DFT results

According to LAK on r²SCAN geometries, a Zn atom (bonded to 4 O; 3.46 Å from the defect) at interstitial H (charge -1; as H on metal; nearest metals Zn at 1.5 Å, Zn at 1.8 Å, Zn at 2.1 Å, Zn at 2.7 Å and Zn at 3.1 Å) in amorphous InZnO_x (In/Zn = 1/3) (remark: such values missed their lab check; a learned potential made the glass; usually not the lowest form at this charge) has a quadrupole coupling C_Q of ⁶⁷Zn of -18.0 MHz.

According to r²SCAN, Br at a vacancy trap on the Rh sublattice of RhAl (rhodium aluminide) (Pm-3m) (Br coordination: 8 Al + 6 Rh) has a Bader charge of Br of -1.06 e and a Bader volume of Br of 19.7 Å³.

According to HSE06, a Ga-on-As antisite defect complexed with a S atom occupying an As lattice site in zinc-blende gallium arsenide (F-43m) (charge +1, spin 1, about Cs symmetry, nucleus: As with 4 Ga at 2.45 to 2.47 Å, 4.01 Å from the atom with the most spin, mean of 2 alike) (remark: the ground state is unsure; the isotropic part lacks core polarization; in a test radical the isotropic part was over 25% off the all-electron value) has an isotropic ⁷⁵As hyperfine coupling a of 15.2 MHz and an axial ⁷⁵As hyperfine coupling b (A∥ = a + 2b) of 11.8 MHz.

According to HSE06 on r²SCAN geometries, interstitial Ni at the perfect screw dislocation in Si (Fd-3m) (Burgers vector 1/2⟨110⟩, line along ⟨110⟩, core structure: glide set, reconstructed with a double period, one defect per 15.4 Å of line) (remark: the same calculation in r2SCAN missed its lab check) has a binding energy to the dislocation (positive if they attract, Fermi level 0.22 eV above the valence band) of 0.62 eV and a binding energy to the dislocation (positive if they attract, Fermi level 0.95 eV above the valence band) of 0.62 eV.

At the r²SCAN level, H in an interstitial position in 2H-tungsten disulfide (P6<sub>3</sub>/mmc) (total magnetic moment 0 μB for q = +1 and 1 μB for q = 0, metastable configuration at q = +1) (remark: one vibration describes it poorly; such values missed their lab check) shows a Huang Rhys factor (charge +1, from the geometry of charge 0) of 9.8, an effective phonon energy (charge +1, along the +1/0 configuration coordinate) of 59 meV and an effective phonon energy (charge 0, along the +1/0 configuration coordinate) of 59 meV.

At the HSE06 on r²SCAN geometries level, a Ga atom (bonded to 5 O; 3.39 Å from the defect) at interstitial H (charge -1; as a hydroxyl; nearest metals Ga at 2.3 Å, Ga at 2.5 Å, Ga at 2.7 Å, Ga at 2.8 Å and Ga at 3.0 Å) in amorphous Ga<sub>2</sub>O<sub>3</sub> (a-Ga<sub>2</sub>O<sub>3</sub>) (remark: such values missed their lab check; a learned potential made the glass; metals trap two of the electrons; includes a lasting rearrangement of the glass) shows a quadrupole coupling C_Q of ⁷¹Ga of 18.0 MHz.

According to r²SCAN, a Ga atom (bonded to 4 O; to 5 O without the defect; 3.56 Å from the defect) at an O vacancy holding one H (charge -1; as H on metal; the missing O was bonded to 2 Ga and 1 Zn; nearest metals Ga at 1.3 Å, Ga at 1.7 Å, Zn at 2.1 Å, Ga at 3.0 Å and Ga at 3.5 Å) in a-InGaZnO (In:Ga:Zn = 1:4:1) (remark: such values missed their lab check; a learned potential made the glass; metals trap two of the electrons, and in HSE06 such forms are almost never as stable as charge +1) has a quadrupole coupling C_Q of ⁷¹Ga of 11.6 MHz and a field-gradient asymmetry η of 0.76.

According to r²SCAN ΔSCF on r²SCAN+rVV10 geometries, a Cl atom (bonded to Al, and to Ga of the surface) of intact adsorbed AlMe2Cl on pristine GaN (10-10) facet (surface concentration Γ = 1.01 nm⁻²) (remark: its lab check passed, but had no case like this; at best metastable, as a reacted form is lower) has a core-level Cl 2p3/2 binding energy (from the vacuum level of the adsorbate-free surface, calibrated to one measured line) of 204.39 eV.

At the rev-vdW-DF2 level, solid Os(tfac)2(CO)2 (ordered model of a disordered molecular solid, space group P-1, 2 formula units in the primitive cell, assumed isostructural with the ruthenium analog) shows a lowest optical phonon wavenumber at Γ of 13 cm-1.

At the r²SCAN level, a Zn atom (bonded to 4 O; 3.13 Å from the defect) at an O vacancy holding one H (charge -1; as H on metal; the missing O was bonded to 2 In and 1 Ga; nearest metals Ga at 2.0 Å, In at 2.4 Å, In at 2.4 Å, Zn at 3.1 Å and Ga at 3.1 Å) in a-InGaZnO (In:Ga:Zn = 2:1:3) (remark: such values missed their lab check; a learned potential made the glass; it may ionize in a larger cell; metals trap two of the electrons, and in HSE06 such forms are almost never as stable as charge +1; includes a lasting rearrangement of the glass) shows a quadrupole coupling C_Q of ⁶⁷Zn of 25.8 MHz and a field-gradient asymmetry η of 0.77.

At the RPBE level, AlN (F-43m) (in shear on (111) along [11-2], other stresses relaxed) (remark: the same calculation in r2SCAN missed its lab check) shows an ideal shear strength (first peak of the true stress) of 12.1 GPa.

According to HSE06, a regular Si–Si bond with a single additional H atom, near the SiO<sub>2</sub>/Si-strained Si<sub>0.5</sub>Ge<sub>0.5</sub>(001) interface (1.6 angstroms inside the Si<sub>0.5</sub>Ge<sub>0.5</sub> from interface 1) (remark: one site in one model; not checked against measurements) has a binding energy (positive if bound) relative to interstitial H 8.4 Å into the Si0.5Ge0.5 (Fermi level at the VBM of Si0.5Ge0.5) of 0.41 eV.